DFT results

| Crystal | Case | Method | Remark | Solution energy (taking up bixbyite In2O3 and giving off monoclinic HfO2) [eV per In] | Magnitude of the doping-induced change in the vacuum-level step [eV] |
|---|---|---|---|---|---|
| a free-standing (-111) film of 6 cation layers cut from monoclinic (P21/c) HfO2 | bare, doped with 2 In for Hf and 1 O vacancy per 44 Å² cell, dopants in the middle layers | r2SCAN+rVV10 | not checked against measurements | 1.088 | 0.12 |